* tetragonal zirconia, Cl<sub>i</sub> migration, q=-1: RPA+ on HSE06's orbitals (remark: The r2SCAN search in the smaller supercell gave a path whose top lies 0.7 eV above this path's highest saddle in that same cell; With this defect the whole of the smaller supercell can distort from the tetragonal structure, and fall in r2SCAN by 1.8 eV; The lowest form's or the saddle's largest moves, in the smaller cell and then in HSE06, add up to over 0.8 Å, so HSE06's value is less sure; r2SCAN's value in the smaller cell, where this and the later corrections are taken, differs from the larger cell's by 0.20 eV; this method missed its lab check) ΔE<sub>m</sub> for migration in the (0 0 1) plane 0.99 eV
* TiO2, Br migration by the interstitial mechanism, rutile, charge +1: DFT-HSE06 (remark: this method missed its lab check) 3D migration barrier 1.01 eV
* RbThSe2F (P21/m), F migration by the interstitial mechanism, charge: -1, path: the easiest: r²SCAN+rVV10 on a learned potential's paths E<sub>m</sub> 0.53 eV
* As<sub>2</sub>Pd<sub>3</sub>S<sub>8</sub> (P-3m1), Pd diffusion via vacancies, ion charge: 2, path: the easiest: r²SCAN+rVV10 on a learned potential's paths E<sub>m</sub> 1.40 eV
* Sc2O3, H migration by the interstitial mechanism, bixbyite, charge -1: RPA+ on HSE06's orbitals (remark: this method missed its lab check) 3D migration barrier 1.61 eV
* garnet YAG, Fe<sub>i</sub> migration, q=+3, unpaired electrons: 5: DFT-HSE06 (remark: this method missed its lab check) 3D migration barrier 0.90 eV
* corundum alumina, V<sub>Al</sub>-mediated Ga<sub>Al</sub> diffusion, q=-3: RPA+ on r²SCAN's orbitals (remark: this method missed its lab check) 3D migration barrier 2.47 eV
* aluminum arsenide, Pd<sub>i</sub> migration, q=0: DFT-r2SCAN (remark: The lowest form's or the saddle's largest moves, in the smaller cell and then in HSE06, add up to over 0.8 Å, so HSE06's value is less sure) 3D migration barrier 0.08 eV
* polar orthorhombic hafnium oxide, Ti<sub>i</sub> migration, q=+4: DFT-r2SCAN (remark: this method missed its lab check) E<sub>mig</sub> for diffusion along [0 0 1] 2.52 eV
* bixbyite indium oxide, Mo<sub>i</sub> migration, q=+6: DFT-HSE06 (remark: r2SCAN's barrier changed by -0.56 eV from the smaller supercell to the larger, so it may not be converged in the cell's size; In r2SCAN another form that isn't compact lies up to 0.7 eV below the one that the barrier counts from; The lowest form's or the saddle's largest moves, in the smaller cell and then in HSE06, add up to over 0.8 Å, so HSE06's value is less sure; r2SCAN's value in the smaller cell, where this and the later corrections are taken, differs from the larger cell's by 0.56 eV; this method missed its lab check) 3D migration barrier 2.17 eV
* InP (F-43m), Se migration by the vacancy mechanism, zinc-blende, on P's site, paired with a vacancy of P, charge +2: DFT-r2SCAN (remark: The guest and the vacancy have formal charges of one sign, so they may repel, and be kept together only by the definition) 3D migration barrier 2.35 eV, maximum E<sub>saddle</sub> among steps that move the dopant 2.26 eV
* GeO2 (P3121), Fe migration by the interstitial mechanism, α-quartz, charge +3, unpaired electrons: 5: DFT-r2SCAN migration barrier height along [0 0 1] 0.35 eV, upper-bound estimate of the three-dimensional migration energy barrier 1.24 eV
* β-gallium oxide, V<sub>Ga</sub>-mediated Y<sub>Ga</sub> diffusion, q=-3: DFT-HSE06 (remark: r2SCAN's barrier changed by +0.34 eV from the smaller supercell to the larger, so it may not be converged in the cell's size; In r2SCAN a form with the empty site further from the guest, or the host further rearranged, lies up to 0.2 eV below the lowest compact form; r2SCAN's value in the smaller cell, where this and the later corrections are taken, differs from the larger cell's by 0.34 eV; this method missed its lab check) E<sub>mig</sub> for diffusion along [0 1 0] 1.82 eV
* WSe2 (P63/mmc), As migration by the interstitial mechanism, bulk 2H, charge +1, unpaired electrons: 2: DFT-HSE06 (remark: r2SCAN's barrier changed by -0.17 eV from the smaller supercell to the larger, so it may not be converged in the cell's size) ΔE<sub>m</sub> for migration in the (0 0 1) plane 0.25 eV
* rhombohedral yttrium oxyfluoride (R-3m), Mn<sub>i</sub> migration, q=+2, unpaired electrons: 5: DFT-r2SCAN (remark: In r2SCAN the search met a form with two or more host atoms on other elements' sites, 2.6 eV under the path's top) ΔE<sub>m</sub> for migration in the (0 0 1) plane 3.10 eV, upper-bound estimate of the three-dimensional migration energy barrier 3.28 eV
* InGaAs2 (P-4m2), Be migration by the interstitial mechanism, ordered zinc-blende, charge +2: DFT-r2SCAN ΔE<sub>m</sub> for migration in the (0 0 1) plane 0.95 eV, upper-bound estimate of the three-dimensional migration energy barrier 1.04 eV